Computed values

[PET-MAD-S 1.6 (machine-learned potential)] hexagonal ordered Hf₀.₅Zr₁.₅NbN₃ (P6̄m2, hexagonal), Zr_Hf⁰, 48-atom supercell, elemental reference states: E_f = -0.07 eV
[PBEsol] RuCoGeSi (P21): a-axis lattice constant = 4.620 Å, b-axis lattice constant = 4.678 Å, lattice parameter c = 4.647 Å, crystal density = 8.624 g cm⁻³, ⟨dNN⟩ = 2.343 Å, conventional unit cell angle β = 91.00 degrees
[PBE] Heusler TiFe₂Sn, (110) slab, 4.2 Å thick (remark: doubtful: it includes the strain energy of another functional's geometry): surface energy γ = 1.84 J m⁻²
[rev-vdW-DF2] ordered TiSi₀.₅Ge₀.₅, (010) thin film, around 7 Å in thickness, indices relative to the ordered structure's axes: workfunction = 4.32 eV